Calculated properties

crystal; system; theory; remark; result
gas-phase ligand exchange between In(CH3)3 and SiCl4 to form In(CH3)2Cl and SiCl3CH3; -; ωB97X-D3(BJ); -; "activation entropy at 298 K and 1 bar (from separated reactants, singlet path) -189.8 J/(mol K); zero-point contribution to the activation enthalpy (from separated reactants, singlet path) 7.6 kJ/mol"
V_O–2Cl complex near the a-SiO2/a-InGaZnO4 interface in model 2; z = 1.2 Å into amorphous InGaZnO4, with z = 0 at interface 1; HISS; "one site in one model; includes a wider rearrangement of the stack; the same calculation in HSE06 missed its lab check"; transition level above valence band of amorphous InGaZnO4 (+2/0) 1.64 eV